Simulation summary

[optB88-vdW//r²SCAN+rVV10] OH-terminated amorphous SiO2 (4.1 OH nm⁻²), bis(2,4-dimethylpentadienyl)ruthenium adsorbed on a full inhibitor layer of bis(dimethylamino)dimethylsilane (bound by SiMe2(NMe2)2 + H* → SiC4H12N* + C2H7N; 2.1 per nm²), 1.45 nm² supercell (remark: not checked against measurements; one patch of a glass that a learned potential made; the slab has a lower form): molecular adsorption energy (negative if bound) = -1.20 eV
[r²SCAN+rVV10] adsorbate-free Si(001)-(2×1) strained biaxially by −1.5% in the surface plane, reaction Si2H6(g) → SiH3* + SiH3* (dissociative adsorption; the two halves go to facing atoms of two dimer rows) at whichever two nearby dimer atoms give the lowest path (bare Si and bare Si), 2.29 nm² surface cell (remark: a state with two lone dangling bonds may have a lower, spin-polarized form): Si–Si interatomic distance in the product geometry, shorter of the two new bonds = 2.34 Å, length after reaction of the longer of the two Si-Si bonds formed = 2.35 Å
[DD-PBE0] amorphous Ga-Zn-O (Ga:Zn = 1:1) containing one interstitial O2 molecule, site beside a cavity, triplet O2 when q = 0, no metal–O bond at either end (remark: a learned potential made the glass; not checked against measurements, and a related check on crystals missed; one site in one model): (-2/0) CTL below the CBM = 1.51 eV, (-1/0) CTL below the CBM = 1.55 eV, (-2/-1) CTL below the CBM = 1.47 eV
[r²SCAN+rVV10//rev-vdW-DF2] dissociation of adsorbed Al(CH3)F into adsorbed Al(CH3) and F on Rh(111) (remark: the same calculation in rev-vdW-DF2 missed its lab check; the slab's lower magnetic state isn't used): activation barrier relative to the adsorbed reactant = 1.53 eV
[r²SCAN+rVV10] wurtzite CdSe (space group P63mc), P on Se's site: unpaired electron number in the q = 0 state = 1, unpaired electron number in the q = -1 state = 0.0
[HSE06 hybrid DFT] HfSiO4 (space group I41/amd), Ga on Hf's site: d_NN(Ga–O) at q = -3 = 2.29 Å, Δr(Ga) from the lattice site, q = -3 = 0.00 Å
[r²SCAN+rVV10//rev-vdW-DF2] Al(CH3)3F on Mo(111) (remark: the same calculation in rev-vdW-DF2 missed its lab check; some starts fell apart, so it may be short-lived): formation energy referenced to solid Al and gas-phase CH4, HF and H2 = -1.74 eV
[ωB97M-V//ωB97X-D3(BJ)] the gas-phase dissociative electron attachment e⁻ + BHMe → BMe + H⁻ (remark: not checked against measurements): reaction threshold energy from thermochemistry at 0 K = 2.29 eV
[transition-state theory on optB88-vdW//r²SCAN+rVV10] clean Cu(111), reaction Ru(EtCp)2 → C14H17Ru* + H* (by C-H scission; Ru(EtCp)2 = bis(ethylcyclopentadienyl)ruthenium) at a full inhibitor layer of 1-octanethiol (bound by OctSH → C8H17S* + ½ H2; 6.1 per nm²), 1.48 nm² supercell, gas pressure 10 Pa (remark: not checked against measurements; a structure isn't fully relaxed; a surface atom is drawn up, over an unknown barrier; from a constrained structure, not a true saddle; with estimated vibrations): log10 of the rate constant from the adsorbed state in s⁻¹ at 250 °C = -74.5
[transition-state theory on optB88-vdW//r²SCAN+rVV10] clean W(110), reaction AlMe2(OiPr) → AlMe(OiPr)* + Me* (AlMe2(OiPr) = isopropoxodimethylaluminium), 1.13 nm² supercell, gas pressure 10 Pa (remark: r2SCAN+rVV10 missed its lab check on sticking probabilities; an unconfirmed saddle; with estimated vibrations): log10 of the rate constant from the adsorbed state in s⁻¹ at 250 °C = 12.8
[ωB97M-V//ωB97X-D3(BJ)] gas-phase ion-pair formation e⁻ + In(OiPr) → In⁺ + OiPr⁻ + e⁻ (remark: not checked against measurements): reaction threshold energy from thermochemistry at 0 K = 7.48 eV
[rev-vdW-DF2] bilayer of H-WSTe (Te-W-S from the bottom) on WSe2 in AbA BcB stacking, anion positions in capital letters, lowest plane first, strained to remove the lattice mismatch (remark: not checked against measurements): electrostatic potential difference (vacuum above minus vacuum below) = -1336.1 mV, rigid-layer shear mode frequency = 13.1 cm^-1, layer-breathing mode (LBM) frequency for rigid layers = 24.8 cm^-1